First-principles data

Calculations on stannous oxide (SnO) (Pmn21) with r2SCAN+rVV10 (remark: doubtful: it includes the strain energy of another functional's geometry) yield a ΔE relative to Cmc21 of -51.59 meV/atom.